Within HSE06 hybrid DFT, MnC6N6H8O2 in C2/m, No. 12 is found to have a calculated maximum bandgap in the neighbourhood of the Fermi energy of 4.973 eV, a calculated HOMO-LUMO gap of 4.973 eV and a largest atomic spin magnetic moment of 4.579 μB.